Calculations on aqueous [Mn(C3H2O4)2(H2O)2]²⁻ (octahedral, sextet, ligand bound by 4 carboxyl O; ligand, in any protonation state: malonate) with ωB97M-V/SMD//B3LYP-D4 with no outer waters yield an IAO-derived charge on the manganese atom of 1.42 e, a mean intrinsic atomic orbital charge per malonate ligand of -1.77 e, an average intrinsic atomic orbital (IAO) charge per coordinated water molecule of 0.06 e, an IAO charge on the most positive H of 0.426 e and an atomic spin population of manganese of 4.78.